Crystal; Case; Method; Remark; ⁶⁷Zn C_Q [MHz]
amorphous InGaZnO₄ quenched at 3 K/ps; "Zn atom (bonded to 4 O; 3.53 Å from the defect) at interstitial H (charge -1; as a hydroxyl; nearest metals Ga at 2.4 Å, In at 2.5 Å, Zn at 2.6 Å, In at 2.6 Å and Ga at 3.5 Å)"; LAK on r²SCAN geometries; "such values missed their lab check; a learned potential made the glass; metals trap two of the electrons, and in HSE06 such forms are almost never as stable as charge +1; includes a lasting rearrangement of the glass"; -24.8